compound & system & method & remark & orders of magnitude by which uptake on Cu(111) is faster than on SiOCH at 250 °C \\
\hline
bare Cu(111) versus methylated amorphous SiO2 (a model of SiOCH), with 2.8 Si-CH3 and 1.4 OH per nm² & initial uptake of bis(ethylcyclopentadienyl)ruthenium after the inhibitor 2,2,6,6-tetramethyl-3,5-heptanedione (enol) (100 Pa; a full layer wherever it stays), precursor at 10 Pa & transition-state theory on optB88-vdW//r2SCAN+rVV10 (no better than guessing on published processes) & r2SCAN+rVV10 missed its lab check on sticking probabilities; first steps on ideal surfaces, not a film's selectivity; one patch of a glass that a learned potential made; the slab may have a lower form; this approach missed its lab check on selectivity; uptake on Cu(111) may be too high; uptake on SiOCH may be too high & 4.4 \\